Calculated properties

formula & symmetry & system & theory & remark & result \\
\hline
chalcopyrite CdGeAs2 & No. 122 & tin incorporated on the cadmium sublattice, substituted fraction x = 1/8 & PET-OMat-S+D3(BJ) (machine-learned potential) & - & substitution energy 0.71 eV \\
ZrICl & C2/m & sheet, 1 layer & HISS & - & electron affinity 3.36 eV \\
Mg3PdAu & No. 63 & - & DFT (r2SCAN) & - & volume 17.4 Å³ per atom \\
MgRh2Pt & No. 123 & neutral platinum monovacancy, 32-atom host supercell, chemical potentials taken from the elemental phases & DFT-PBEsol & - & defect formation energy 2.67 eV \\
NaCa2AgBr6 & No. 146 & lutetium incorporated on the calcium sublattice (site 1 of 2), substituted fraction x = 1/6 & GAM & doubtful: the moment doesn't fit the electron count, so bands are partly filled on this k-mesh & theoretical widest gap near the Fermi level 2.866 eV; theoretical gap between filled and empty levels 0.000 eV \\
Cu4Zn8Sn & No. 12 & neutral zinc monovacancy (14-fold site), simulation box of 26 atoms & hybrid DFT (HSE06) & - & density of states within about 0.4 eV of the Fermi level 0.246 states/eV per atom \\
Sr2ZnNAs & No. 11 & - & N12-SX & - & theoretical band gap 1.49 eV \\
MgAs4 & P21/c & - & DFT-PBEsol & - & bulk modulus 49 GPa \\
Ta4Mo3 & No. 12 & - & SCAN+rVV10 & doubtful: it includes the strain energy of another functional's geometry & energy of formation -0.17 eV per atom \\
ordered In0.5Ga0.5Se0.25Te0.75 & No. 156 & lead incorporated on the indium sublattice (site 1 of 2), substituted fraction x = 1/8 & HSE06+D3(BJ) & - & theoretical gap between filled and empty levels 0.000 eV \\
Mn3Fe9CoNi2 & Cm & - & HSEsol & doubtful: it includes the strain energy of another functional's geometry & energy of mixing from MnFe3Ni and MnFe3Co in the R3m structure -104.6 meV/atom \\
BaSr5ZrO8 & No. 71 & - & DFT (r2SCAN) & doubtful & hole mass (harmonic mean over directions) 1.087 m_e \\
Sc3Pt3CuGe2 & P-62m & - & r²SCAN+SOC & doubtful: it includes the strain energy of another functional's geometry & energy of formation -1.04 eV per atom \\
Mn2SeSO8 & No. 38 & - & PBEsol0 & doubtful: it includes the strain energy of another functional's geometry & energy of mixing from MnSO4 and MnSeO4 in the Cmcm structure 5.664 meV/atom \\
LaRh6Ge3As & No. 187 & - & r²SCAN+SOC & - & density of states within about 0.4 eV of the Fermi level 0.381 states/eV per atom \\
LiMnO4 & No. 63 & - & hybrid DFT (HSE06) & - & theoretical widest gap near the Fermi level 2.636 eV; theoretical gap between filled and empty levels 2.636 eV \\
WRhCo2 & No. 38 & neutral tungsten on the rhodium site, simulation box of 32 atoms & DFT-PBEsol & - & density of states within about 0.4 eV of the Fermi level 0.854 states/eV per atom; spin polarisation near the Fermi level -2.12 %; net spin moment of the cell 4.322 μB; largest spin moment on one atom 0.422 μB \\
AlPtNi12Cu2 & I4/mmm & - & hybrid DFT (HSE06) & - & net moment 0.66 μB per atom \\
Li2S & Pnma & (010) surface, 9.4 Å film & HISS & - & theoretical band gap 4.47 eV \\
RbInPo & No. 63 & (001) surface plane, 8.3-Å-thick slab & DFT (LDA) & - & ionization potential 3.57 eV \\
Rh3Pd & No. 123 & (110) surface plane, 5.7-Å-thick slab & HISS & - & theoretical band gap 0.00 eV \\
Co2CuAl3 & P4/mmm & Ni substituting for Cu, 1 in 4 & SCAN+rVV10 & - & density of states within about 0.4 eV of the Fermi level 0.386 states/eV per atom \\
Ca3YAl8 & No. 156 & neutral calcium monovacancy (next to 12 Al, 3 Ca and 1 Y), 36-atom host supercell, chemical potentials taken from the elemental phases & DFT-PBEsol & - & defect formation energy 2.03 eV \\
K2NaIrCl6 & No. 87 & neutral potassium monovacancy, simulation box of 30 atoms & DFT (r2SCAN) & - & net spin moment of the cell 1 μB; largest spin moment on one atom 0.299 μB \\
Pd5Au & Cmmm & (010) surface, 11.7 Å film & DFT (r2SCAN) & - & mean distance to the nearest neighbour 2.768 Å; distance between the film's outermost nuclei 9.844 Å; shortest distance between two atoms 2.756 Å \\
Ga3B2P3Sb2 & No. 160 & (11-20) surface plane, 5.6-Å-thick slab & hybrid DFT (HSE06) & doubtful: it includes the strain energy of another functional's geometry & surface energy 0.55 J/m² \\
Cu7Al3 & No. 12 & (100) surface plane, 12.8-Å-thick slab & hybrid DFT (HSE06) & doubtful: it includes the strain energy of another functional's geometry & surface energy 1.64 J/m² \\
NaAg2Cl3 & No. 139 & iodine incorporated on the chlorine sublattice (next to 5 Ag and 1 Na), substituted fraction x = 1/15 & LDA (VWN) & - & theoretical widest gap near the Fermi level 0.965 eV; theoretical gap between filled and empty levels 0.965 eV \\
CrAu8Ag2 & No. 2 & - & DFT (r2SCAN) & not the ground state & lattice constant a 5.021 Å; lattice constant b 5.025 Å; lattice constant c 7.700 Å; density 16.07 g/cm³; mean distance to the nearest neighbour 2.863 Å; shortest distance between two atoms 2.835 Å \\
YRu2Ga2B & P4/mmm & Pt substituting for Ru, 1 in 8 & DFT (r2SCAN) & - & lattice constant a 4.148 Å; lattice constant c 5.468 Å; mean distance from the doped site to its 2 nearest neighbours 2.114 Å; change in volume per atom 0.573 % \\
Mn2CoZn & F-43m & - & MACE-MPA-0 (machine-learned potential) & - & volume 12.1 Å³ per atom \\
ordered Hf0.5Zr0.5SSe & - & free-standing 2D crystal & DFT (LDA) & - & electron affinity 5.41 eV \\